Calculated properties

Task: estimate the LAK result for WMoO5 in I4mm.
Answer: density of states within about 0.2 eV of the Fermi energy 0.414 states/eV per atom